First-principles data

- amorphous Si₄₂.₈₆N₅₇.₁₄ (at.%), Be incorporated on the Si site: hybrid DFT (HSE06) (remark: this method missed its lab check in oxides; a learned potential made the glass; only 2 of 6 sites gave a value) site-to-site standard deviation of the vertical transition level (-2 → -1) relative to the valence band maximum 0.14 eV
- amorphous 63.9Ga₂O₃·36.1SiO₂: r2SCAN with HSE06's shift (remark: a learned potential made the glass) refractive index at a wavelength of 633 nm 1.764
- amorphous (ZrO₂)₀.₆₇(SiO₂)₀.₃₃: r2SCAN+rVV10 (remark: a learned potential made the glass) density 4.39 g/cm3
- amorphous Ga₁₇Sb₁₅Te₆₂Se₆: r2SCAN+rVV10 (remark: a learned potential made the glass) cv (harmonic, 500 K) 0.217 J g⁻¹ K⁻¹, cv (harmonic, 600 K) 0.217 J g⁻¹ K⁻¹
- amorphous Hf₁₆.₆₇Si₁₆.₆₇O₆₆.₆₇ (at.%), Si on the Hf site, site-averaged, EF at the VBM, chemical potentials referenced to elemental Si and hcp Hf: DFT (r2SCAN) (remark: the same calculation in HSE06 failed its lab check; a learned potential made the glass) ΔEf (charge state +1) 2.47 eV, ΔEf (charge state 0) 2.53 eV, ΔEf (charge state -1) 7.18 eV, ΔEf (charge state -2) 11.25 eV
- amorphous Ag₅Si₂₃Sb₂₁Te₅₁: r2SCAN+rVV10 (remark: a learned potential made the glass; its conductivities tend to be high) Cahill-Watson-Pohl minimum thermal conductivity at T = 300 K 0.27 W/(m K), high-temperature limit of the Cahill-Pohl minimum thermal conductivity 0.27 W/(m K), longitudinal wave velocity 2.39 km/s, transverse sound velocity 1.30 km/s
- amorphous Ca₈₀Al₂₀ (at.%): DFT (r2SCAN) (remark: a learned potential made the glass) cv (harmonic, 100 K) 0.492 J g⁻¹ K⁻¹, cv (harmonic, 150 K) 0.575 J g⁻¹ K⁻¹, cv (harmonic, 200 K) 0.612 J g⁻¹ K⁻¹, cv (harmonic, 250 K) 0.630 J g⁻¹ K⁻¹, cv (harmonic, 300 K) 0.641 J g⁻¹ K⁻¹, cv (harmonic, 400 K) 0.651 J g⁻¹ K⁻¹
- amorphous Mo₇₆Fe₁₅N₉: DFT (r2SCAN) (remark: a learned potential made the glass; some cells are partly ordered) cv (harmonic, 100 K) 0.175 J g⁻¹ K⁻¹, cv (harmonic, 150 K) 0.225 J g⁻¹ K⁻¹, cv (harmonic, 200 K) 0.251 J g⁻¹ K⁻¹, cv (harmonic, 250 K) 0.266 J g⁻¹ K⁻¹, cv (harmonic, 300 K) 0.275 J g⁻¹ K⁻¹, cv (harmonic, 400 K) 0.285 J g⁻¹ K⁻¹